{"formula": "FeInO3", "sg": "R3m", "xc": "r²SCAN+U", "ρ_calc [g/cm³]": 6.14, "energy relative to competing phases [meV/atom]": 24}
{"formula": "Fe3Al", "sg": "Fm-3m", "xc": "r2SCAN", "V/N [Å3/atom]": 12.1}